Computed values

With DFT (PBEsol), we obtain for Nd/Al co-doped BaTiO3 perovskite (1 Nd replacing Ba and 1 Al replacing Ti per 8 f.u.) (one quasi-random cell, stress-free) (remark: not checked against measurements) an energy with respect to 0.875 BaTiO3 + 0.125 NdAlO3 in their perovskite phases of 104.8 meV per formula unit.